{"compound": "Rh3In2S2", "space_group": "R-3m", "method": "r2SCAN meta-GGA", "formation enthalpy [eV/atom]": -0.62}
{"compound": "europium cobalt arsenide EuCo2As2", "space_group": "I4/mmm, #139", "method": "r2SCAN meta-GGA", "formation enthalpy [eV/atom]": -0.66}
{"compound": "TaSe2", "space_group": "R-3m", "method": "r²SCAN+rVV10", "formation enthalpy [eV/atom]": -0.91}
{"compound": "Rh0.222Al3.778C3", "space_group": "R-3m, #166", "system": "random solid solution", "method": "r2SCAN meta-GGA", "remark": "Its Rh was calculated without spin, though such an ion may have a moment. In our three tests the state with spin was the lower, so these values may be a wrong state's", "formation enthalpy [eV/atom]": -0.12}
{"compound": "Bi0.125Sc0.875VO4", "space_group": "I4_1/amd, #141", "system": "random solid solution", "method": "r2SCAN meta-GGA", "formation enthalpy [eV/atom]": -3.00}
{"compound": "Fe0.75W0.25", "space_group": "Im-3m, #229", "system": "random solid solution", "method": "r2SCAN meta-GGA", "formation enthalpy [eV/atom]": 0.12}
{"compound": "SnSe0.25S0.75", "space_group": "Pnma, #62", "system": "random solid solution", "method": "r²SCAN+rVV10", "formation enthalpy [eV/atom]": -0.51}
{"compound": "In2HfF6", "space_group": "C2/m", "method": "r²SCAN+rVV10", "formation enthalpy [eV/atom]": -3.07}